First-principles data

OH-terminated amorphous SiO2 (4.1 OH nm⁻²), band of the antisymmetric Mo-O stretch of O bonded to Mo and Si (mixed with the Si-O stretch of OH bonded to Si; one mode per cell) at the reacting site after the step O-H* + O-MoCl4* → (O)2MoCl3* + HCl (earlier: MoCl5 binds at O-H and loses Cl as HCl), 1.5 nm² cell
functional: GGA-PBEsol
remark: one small patch, and a learned potential made the glass; the product may have lower forms
bond length averaged over the stretching bonds: 1.803 Å

H/Si(100)-(2×1) at 1 ML coverage (one H on each dimerized Si), band of the Si-H stretch of SiH bonded to three Si (one mode per cell) at the reacting site before the step Si-H* + BCl3 → Si-BCl2* + HCl, 1.2 nm² cell
functional: GGA-PBEsol
bond length averaged over the stretching bonds: 1.506 Å